Computed values

[optB86b-vdW] ZrCoBC (P4/nmm, tetragonal): electronic DOS in a window of about ±0.2 eV centered on the Fermi energy = 0.311 states/eV per atom
[AM05] Fe6PtPdNi2 (P4mm): electronic DOS in a window of about ±0.2 eV centered on the Fermi energy = 0.868 states/eV per atom, spin polarization near EF = -62.31 %, highest spin magnetic moment among all atomic sites = 2.890 Bohr magnetons
[HISS] Pd5Au7, thin film exposing the (100) face, ~13 Å thick ({10-12} of the parent hexagonal lattice), outermost Au replaced by Cd: electronic DOS in a window of about ±0.2 eV centered on the Fermi energy = 0.235 states/eV per atom
[r2SCAN meta-GGA] CaAg3Ga3(010) surface (P21/m, monoclinic), 8.7 Å thick film (remark: doubtful): electronic DOS in a window of about ±0.2 eV centered on the Fermi energy = 0.399 states/eV per atom
[r2SCAN meta-GGA] V4Rh4Co(001) surface (I4/mmm, tetragonal), 5.5 Å thick film (remark: doubtful): electronic DOS in a window of about ±0.2 eV centered on the Fermi energy = 1.017 states/eV per atom, spin polarization near EF = 38.58 %, highest spin magnetic moment among all atomic sites = 2.014 Bohr magnetons
[HSE12s] CaY3Zr2N6 (C2/m), (100) surface, 21.3 Å film: electronic DOS in a window of about ±0.2 eV centered on the Fermi energy = 0.122 states/eV per atom
[DFT (PBEsol)] CoCrAs2 (Pmn21), (010) surface, 10.7 Å film: electronic DOS in a window of about ±0.2 eV centered on the Fermi energy = 0.589 states/eV per atom, spin polarization near EF = 17.80 %, highest spin magnetic moment among all atomic sites = 2.923 Bohr magnetons
[DFT (PBEsol)] Hf2Ni4ZnGa(11-20) surface (P-3m1, trigonal), 10.1 Å thick film: electronic DOS in a window of about ±0.2 eV centered on the Fermi energy = 0.650 states/eV per atom
[MS1] MoNi2(001) surface (Cmcm, orthorhombic), 4.2 Å thick film: electronic DOS in a window of about ±0.2 eV centered on the Fermi energy = 0.921 states/eV per atom
[HSEsol] TiTaCo2 (P4/mmm, tetragonal): electronic DOS in a window of about ±0.2 eV centered on the Fermi energy = 0.208 states/eV per atom, ⟨vF⟩ = 6.103 10⁵ m/s
[vdW-DF3-opt2] A15 Cr(001) surface, 12.9 Å thick film: electronic DOS in a window of about ±0.2 eV centered on the Fermi energy = 1.087 states/eV per atom
[r2SCAN+SOC] Ca3Zn2Ge4(110) surface (C2/m, monoclinic), 11.7 Å thick film: electronic DOS in a window of about ±0.2 eV centered on the Fermi energy = 0.271 states/eV per atom
[r2SCAN-L] V4Au2CN (P-3m1, trigonal): electronic DOS in a window of about ±0.2 eV centered on the Fermi energy = 0.660 states/eV per atom
[DFT (PBEsol)] TiHfCN(110) surface (P4/mmm, tetragonal), 8.8 Å thick film: electronic DOS in a window of about ±0.2 eV centered on the Fermi energy = 0.239 states/eV per atom
[r2SCAN+rVV10+SOC] TaZn8(110) surface (I4/mmm, tetragonal), 11.6 Å thick film: electronic DOS in a window of about ±0.2 eV centered on the Fermi energy = 0.337 states/eV per atom
[r2SCAN meta-GGA] Mg3Y3CuGe2(10-10) surface (P-62m, hexagonal), 18.6 Å thick film: electronic DOS in a window of about ±0.2 eV centered on the Fermi energy = 0.370 states/eV per atom
[r2SCAN meta-GGA] HfTa2MoC4(010) surface (C2/m, monoclinic), 4.7 Å thick film: electronic DOS in a window of about ±0.2 eV centered on the Fermi energy = 0.556 states/eV per atom
[DFT (PBEsol)] Ca2Mg2Cu, thin film exposing the (11-20) face, ~8 Å thick, indexed on the ordered crystal's axes: electronic DOS in a window of about ±0.2 eV centered on the Fermi energy = 0.836 states/eV per atom
[r2SCAN meta-GGA] Ru2Ni2Cu(110) surface (I4/mmm, tetragonal), 3.7 Å thick film: electronic DOS in a window of about ±0.2 eV centered on the Fermi energy = 1.437 states/eV per atom
[r2SCAN meta-GGA] LaMnFeSi2 (I-4m2), (100) surface, 5.9 Å film: electronic DOS in a window of about ±0.2 eV centered on the Fermi energy = 0.404 states/eV per atom, spin polarization near EF = -12.80 %, highest spin magnetic moment among all atomic sites = 3.619 Bohr magnetons
[DFT (PBEsol)] V3S4 (C2/m), (110) surface, 12.2 Å film (remark: not the ground state): electronic DOS in a window of about ±0.2 eV centered on the Fermi energy = 0.655 states/eV per atom, spin polarization near EF = 13.70 %, highest spin magnetic moment among all atomic sites = 1.313 Bohr magnetons
[vdW-DF-cx] Ti3InN(010) surface (C2/m, monoclinic), 4.1 Å thick film: electronic DOS in a window of about ±0.2 eV centered on the Fermi energy = 1.086 states/eV per atom
[r2SCAN+SOC] Y2NiGe6 (Amm2): electronic DOS in a window of about ±0.2 eV centered on the Fermi energy = 0.239 states/eV per atom
[r2SCAN meta-GGA] Fe2Co2PtNi (P-3m1), (10-10) surface, 7.0 Å film (remark: doubtful: the cells may differ in a second way, such as a distortion that only some of them made, so their differences needn't come from the stated change): electronic DOS in a window of about ±0.2 eV centered on the Fermi energy = 0.745 states/eV per atom, spin polarization near EF = -64.73 %, highest spin magnetic moment among all atomic sites = 3.074 Bohr magnetons